Calculated properties

isolated Ge adatom on W(211) by GGA-PBEsol => distance to the nearest W atom (at the easiest hop's saddle) 2.60 Å, height above the clean surface's outermost atom (at the easiest hop's saddle) 1.36 Å, Bader charge (at the easiest hop's saddle) -0.28 e, magnitude of its Hirshfeld spin moment (at the easiest hop's saddle) 0.00 μB
a single Mn adatom on bare WC(0001), ending in W by r2SCAN+rVV10 (remark: functionals disagree on its spin) => distance to the nearest W atom (at its lowest site) 2.58 Å, height above the clean surface's outermost atom (at its lowest site) 2.08 Å, Bader charge (at its lowest site) 0.28 e, magnitude of its Hirshfeld spin moment (at its lowest site) 4.22 μB